Simulation summary

Crystal  Symmetry  System  Functional  Remark  Result
gas-phase reaction Y(iPr)Cl2 → YCl2 + iPr  -  -  r²SCAN-D4//PBE0-D3(BJ)  not checked against measurements  bond dissociation enthalpy (BDE) at 298 K 238.8 kJ/mol
gas-phase dissociative ionization e⁻ + AuCl(PMe3) → AuCl⁺ + PMe3 + 2 e⁻  -  -  PBE0-D3(BJ)//ωB97X-D3(BJ)  not checked against measurements  0 K thermochemical limit for the reaction 13.45 eV
wurtzite AlN with Mg on 25% of the cation sites and Hf on 25% of the cation sites  -  stress-free, one quasi-random Al24Mg12Hf12N48 cell, single domain  HSE06 hybrid DFT  not checked against measurements  elastic modulus C11 275 GPa; elastic modulus C12 137 GPa; elastic modulus C13 127 GPa; elastic modulus C33 153 GPa; elastic modulus C44 100 GPa
gas-phase dissociative ionization e⁻ + InMe(Me-amd) → InMe + Me-amd⁺ (rearranged) + 2 e⁻  -  Me-amd: N,N'-dimethylacetamidinato  PBE0-D3(BJ)//ωB97X-D3(BJ)  not checked against measurements  0 K thermochemical limit for the reaction 10.10 eV
amorphous 4:2:3 indium-gallium-zinc oxide  -  O atom (bonded to 3 In and 1 Zn at 1.96 to 2.22 Å), defect-free, quenched sample 6  HSE06 on r²SCAN geometries  such values missed their lab check; a learned potential made the glass  ¹⁷O quadrupole coupling constant (C_Q) 2.29 MHz
amorphous 5:1:3 indium-gallium-zinc oxide  -  metal with a share of the trapped electrons at an O vacancy (charge 0)  LAK ΔSCF on r²SCAN geometries  not checked against measurements; a learned potential made the glass; some sites may ionize in a larger cell; some sites aren't minima in HSE06  In 3d BE shift vs. the defect-free film's In mean (average of 16 In sites) -0.29 eV; In 3d CLS (min. of 16 In sites, site BE minus average In BE in the defect-free film) -0.74 eV; In 3d BE shift vs. the defect-free film's In mean (highest of 16 sites occupied by In) 0.16 eV; site-to-site variation (1σ) in the In 3d core-level shift across the 16 sites where the atom in question is In 0.27 eV; average In 3d chemical shift for indium bonded to 3 O (4 sites, relative to the mean indium binding energy in the defect-free film) -0.10 eV; average In 3d chemical shift for indium bonded to 4 O (6 sites, relative to the mean indium binding energy in the defect-free film) -0.29 eV
dissociative attachment process e + NbOF → F + NbO⁻ in the gas phase  -  -  PBE0-D3(BJ)//ωB97X-D3(BJ)  not checked against measurements  0 K thermochemical limit for the reaction 4.70 eV
Si$_4$O$_5$N$_2$/Si(001) stack  -  Si atom (bonded to 1 O at 1.64 Å, 1 N at 1.74 Å and 2 Si at 2.37 to 2.38 Å; 1.4 Å from the defect's centre; 1.1 Å into the amorphous Si4O5N2 from the interface) at an O vacancy (charge 0; 1.3 Å into the amorphous Si4O5N2 from the interface) in a stack  r²SCAN ΔSCF on HSE06 geometries  atoms' shifts narrowly missed their lab check; one small model of the interface; the frozen core made Si's shifts 12% too large in test molecules; includes this model's interface dipole  binding-energy shift of the Si 2p photoemission line from its mean position in the defect-free Si interior 1.36 eV
gaseous WF5Cl  -  name: chloropentafluorotungsten  ωB97X-D3(BJ)  -  zero-point energy E$_{ZP}$ 0.371 eV; lowest harmonic vibrational frequency 123 cm⁻¹; ω$_{max}$ (harmonic) 764 cm⁻¹
gas-phase reaction NbF4(OMe) → NbF4 + OMe  -  -  a collision-limit estimate on r²SCAN-D4//PBE0-D3(BJ)  not checked against measurements  upper limit of log10 k∞ (k∞ in s⁻¹) at 200 °C -22.7; upper limit of log10 k∞ (k∞ in s⁻¹) at 300 °C -15.3; upper limit of log10 k∞ (k∞ in s⁻¹) at 400 °C -10.2
c-indium oxide  -  Ga incorporated on the In sublattice, charge +1, spin 1/2, on the In site with 6 O at a mean 2.18 Å, about C1 symmetry, nucleus: In with 6 O at 2.12 to 2.32 Å, 4.85 Å from the atom with the most spin  PBEsol on HSE06 geometries  the isotropic part lacks core polarization  ¹¹⁵In isotropic hyperfine constant -74.5 MHz; anisotropic ¹¹⁵In hyperfine interaction constant b (A∥ = a + 2b) 2.51 MHz
reactant complex of the gas-phase reaction CH3C(O)OH + Si(NH2)(OSiH3)3 → NH3 + Si(OSiH3)3(OC(O)(CH3))  -  singlet; second reactant: a molecular model of an amino group on oxide; surface modeled: silicon oxynitride  ωB97X-D3(BJ)  -  d(H–O) for the bond broken by the reaction 1.00 angstrom; Mayer bond order of the reaction's scissile H–O bond 0.89; d(Si–N) for the bond broken by the reaction 1.74 angstrom; Mayer bond order of the reaction's scissile Si–N bond 1.13; H–N separation for the bond created by the reaction 1.77 angstrom; Mayer bond order of the H–N bond formed in the reaction 0.13
the gas-phase dissociative ionization e⁻ + HfCl3(NCO) → HfCl2(NCO)⁺ + Cl + 2 e⁻  -  -  B2GP-PLYP-D3(BJ)//ωB97X-D3(BJ)  not checked against measurements  0 K thermochemical limit for the reaction 12.84 eV
process MnCl(CO)5(g) + e⁻ → Mn(CO)5(g) + Cl⁺(g) + 2e⁻  -  -  B2GP-PLYP-D3(BJ)//ωB97X-D3(BJ)  not checked against measurements; the double hybrid and the other functionals disagree  0 K thermochemical limit for the reaction 15.37 eV
Ag at the Cu(111)/α-Al$_2$O$_3$(0001) coincidence interface with Al-terminated α-Al$_2$O$_3$  -  substituting on the most open Cu site, one solute atom per 0.72 nm², matched at 13:4 surface cells, rotated by 13.9°, Al2O3 strained by -4.2% and -4.2%  r2SCAN meta-GGA  not checked against measurements; an idealized interface, with no sites tried inside the Al2O3; the cell's two interfaces act on each other across the thin layer  dopant or impurity segregation energy, bulk Cu substitutional site as zero (negative if trapped) -0.66 eV
amorphous In-Ga-Zn oxide (In:Ga:Zn = 2:2:1)  -  O atom (bonded to 1 In and 2 Ga at 1.88 to 2.08 Å), defect-free, quenched sample 7  LAK on r²SCAN geometries  such values missed their lab check; a learned potential made the glass  ¹⁷O quadrupole coupling constant (C_Q) 2.99 MHz
gaseous RuMeCl3⁻  -  anion of: trichloro(methyl)ruthenium  ωB97M-V//ωB97X-D3(BJ)  a ground state's spin is unsure  GS spin multiplicity 2
tetragonal Ru$_2$Al$_3$  I4/mmm  0.2 at.% excess Al  PBEsol + dilute-defect thermodynamics  the same calculation in r2SCAN missed its lab check on diffusion in compounds; a lower path may exist; uses lower magnetic states in which it wasn't relaxed  c-axis effective activation energy for diffusion mediated by Al vacancies at 300 °C, E$_f$ + E$_m$ 4.97 eV; c-axis effective activation energy for diffusion mediated by Ru vacancies at 300 °C, E$_f$ + E$_m$ 7.45 eV; effective activation energy for diffusion along c via the Ru antisite-vacancy pair at 300 °C (formation + migration) 8.65 eV; Q$_{2V}$,eff (∥ c, 300 °C), E$_f$,2V + E$_m$,2V 5.56 eV; effective diffusion activation energy, interstitial Al, c direction, 300 °C, including formation and migration contributions 6.25 eV; effective diffusion activation energy, interstitial Ru, c direction, 300 °C, including formation and migration contributions 7.57 eV
Cl-doped amorphous In-Zn-O (one Cl_O, In:Zn = 1:5)  -  at an O site originally bonded to Zn at 1.98 Å, Zn at 2.01 Å, In at 2.16 Å, In at 2.23 Å, Fermi level at the conduction band minimum, against ½Cl2 and ½O2  HSE06 (relaxed in HSE06)  a learned potential made the glass; not checked against measurements; one site in one model  E^f (q = +1) 1.30 eV
an N vacancy near the interface of Si3N4 on the polar faces of Al0.25Ga0.75N  -  1.4 Å into the Al0.25Ga0.75N from interface 1, the metal face, (0001), of Al0.25Ga0.75N against Si3N4, total charge +1, reaction: the N vacancy + H2 → 2 H on its cations  HSE06 hybrid DFT  one path at one site in one model; not checked against measurements  back-reaction barrier, E$_b$,rev 1.87 eV
W(CO)6 adsorbed on Ru(0001), with a quarter layer of O in hcp hollows (2×2)  -  coverage 0.99 per nm², intact  r²SCAN+rVV10  at best metastable, as a reacted form is lower in r2SCAN+rVV10  adsorbate net charge from Bader analysis -1.19 e; adsorbate-induced work function change -0.34 eV
hydroxylated tetragonal SrTiO3(001), SrO-ended, with 3.3 OH that bridge two Sr and 3.3 lattice OH per nm²  -  surface O atom (bonded to Ti and 4 Sr; 1.6 Å below the surface's top heavy atom; one of 4 alike)  r²SCAN+rVV10  the real surface's full reconstruction is left out; the surface is metastable, as it has a lower form  d(O–Ti) 1.85 angstrom; distance from O to its nearest bonded Sr neighbour 2.55 angstrom; max. O-Sr bond distance 2.83 angstrom
Ir(111), with a quarter layer of O in fcc hollows (2×2)  -  O atom (in O2; bonded to O, and to Ir of the surface) of reacted O3 (split into O2 (on Ir) and O (on Ir)), coverage 0.98 per nm²  r²SCAN ΔSCF on r²SCAN+rVV10 geometries  not checked against measurements; other products may be lower  core-level O 1s binding-energy shift (relative to O bonded to 2 O in gaseous O3, after adding the adsorbate-free surface's work function) -10.97 eV; initial-state part of the O 1s shift (relative to O bonded to 2 O in gaseous O3, after adding the adsorbate-free surface's work function) -5.59 eV; final-state (screening) part of the O 1s shift (relative to O bonded to 2 O in gaseous O3, after adding the adsorbate-free surface's work function) -5.38 eV
gas-phase reaction In(hfac)3 → In(hfac)2 + hfac  -  hfac: hexafluoroacetylacetonato  a collision-limit estimate on ωB97M(2)//PBE0-D3(BJ)  not checked against measurements  upper limit of log10 k∞ (k∞ in s⁻¹) at 200 °C -21.5; upper limit of log10 k∞ (k∞ in s⁻¹) at 300 °C -13.9; upper limit of log10 k∞ (k∞ in s⁻¹) at 400 °C -8.5